Calculated properties

PET-OMAD-S (machine-learned potential) run on Hf3Ti2SiC6 (space group P31m, No. 157) finished: E_f = -0.4 eV atom⁻¹
PET-OMat-S (machine-learned potential) run on NiCu4 (space group C2/m, No. 12) finished: E_f = 0.0 eV atom⁻¹
DFT-r2SCAN run on Hf2SiGeO8 (space group Cm, No. 8) (remark: doubtful: it includes the strain energy of another functional's geometry) finished: E_f = -2.9 eV atom⁻¹
rSCAN run on ZrNbSn4S6Se6 (space group P3m1, No. 156) (remark: doubtful: it includes the strain energy of another functional's geometry) finished: E_f = -0.7 eV atom⁻¹
DFT-PBEsol run on ordered SnS0.5Se0.5 (space group R-3m, No. 166) finished: E_f = -0.5 eV atom⁻¹
PBE+D3(BJ) run on Ga3Al5As4Sb4 (space group P3m1, No. 156) (remark: doubtful: it includes the strain energy of another functional's geometry) finished: E_f = -0.2 eV atom⁻¹
SevenNet-l3i5 (machine-learned potential) run on SrAlGe (space group P-6m2) finished: E_f = -0.5 eV atom⁻¹
r2SCAN+rVV10 run on ordered W0.5Mo0.5Te2 (space group Pmmn, No. 59), 2D sheet, 1 ML (remark: doubtful: it includes the strain energy of another functional's geometry) finished: E_f = -0.1 eV atom⁻¹
DFT (LDA) run on Ge3N2O3 (space group Cmcm, No. 63) (remark: doubtful: it includes the strain energy of another functional's geometry) finished: E_f = -1.2 eV atom⁻¹
rev-vdW-DF2 run on C5Si3 (space group P3m1, No. 156) finished: E_f = 0.2 eV atom⁻¹
SevenNet-l3i5 (machine-learned potential) run on antiferroelectric orthorhombic lead hafnium oxide finished: E_f = -2.6 eV atom⁻¹
DFT-PBEsol run on PbCdTe2 (space group R-3m) (remark: doubtful: it includes the strain energy of another functional's geometry) finished: E_f = -0.3 eV atom⁻¹
PET-MAD-S 1.6 (machine-learned potential) run on Hf2ZrSe4Te2 (space group C2/m, No. 12), 2D sheet, 1 ML (remark: doubtful: it includes the strain energy of another functional's geometry) finished: E_f = -1.3 eV atom⁻¹
PET-MAD-S 1.6 (machine-learned potential) run on WMoGe2Si2 (space group Cmmm, No. 65) finished: E_f = -0.1 eV atom⁻¹
AM05 run on SnTi2O6 (space group C2) finished: E_f = -2.4 eV atom⁻¹
SCAN run on ordered GeTe0.75Se0.25 (space group R3m, No. 160) (remark: doubtful: it includes the strain energy of another functional's geometry) finished: E_f = -0.1 eV atom⁻¹
PET-OMAD-S+D3(BJ) (machine-learned potential) run on HfTi3N4Cl4 (space group Cmm2, No. 35), 2D sheet, 1 ML finished: E_f = -1.7 eV atom⁻¹
AM05 run on Hf2Zr3TaN6 (space group P3m1, No. 156) (remark: doubtful: it includes the strain energy of another functional's geometry) finished: E_f = -1.9 eV atom⁻¹
PET-OMat-S (machine-learned potential) run on Bi3Fe2NiS8 (space group R3m, No. 160) finished: E_f = -0.2 eV atom⁻¹
r2SCAN+D3(BJ) run on In6Te2Se3S (space group Cm) finished: E_f = -0.6 eV atom⁻¹
MACE-MPA-0+D3(BJ) (machine-learned potential) run on MgZnAl4O8 (space group F-43m) finished: E_f = -3.0 eV atom⁻¹
DFT-r2SCAN run on La4Hf2ZrO12 (space group R-3, No. 148) (remark: doubtful: it includes the strain energy of another functional's geometry) finished: E_f = -3.9 eV atom⁻¹
DFT-PBEsol run on MnSbSe2I (space group C2/m, No. 12) finished: E_f = -0.4 eV atom⁻¹
DFT-PBEsol run on NaSi2N3 (space group Cmc21, No. 36) finished: E_f = -1.2 eV atom⁻¹
DFT (LDA) run on ZrMoS4 (space group Pmmn, No. 59), 2D sheet, 1 ML (remark: doubtful: it includes the strain energy of another functional's geometry) finished: E_f = -1.2 eV atom⁻¹
r2SCAN+rVV10 run on LaOH (space group P4/nmm, No. 129) (remark: doubtful: it includes the strain energy of another functional's geometry) finished: E_f = -2.5 eV atom⁻¹
revPBE run on Ta5Sb3As (space group Cm) (remark: doubtful: it includes the strain energy of another functional's geometry) finished: E_f = -0.1 eV atom⁻¹
DFT-PBEsol run on MgFeF4 (space group Cmmm, No. 65) finished: E_f = -2.7 eV atom⁻¹
DFT-PBE run on Cs2PbGeBr6 (space group I4/m, No. 87) finished: E_f = -1.3 eV atom⁻¹
DFT (LDA) run on MnFePBr (space group Pmm2) (remark: doubtful: it includes the strain energy of another functional's geometry) finished: E_f = -0.1 eV atom⁻¹
DFT-PBE run on iron sesquioxide (space group R-3c, No. 167) finished: E_f = -1.1 eV atom⁻¹ [measured: formation enthalpy -820 kJ/mol (heated to 1000 C)]
DFT-r2SCAN run on ZrSn2S6, sheet finished: E_f = -0.9 eV atom⁻¹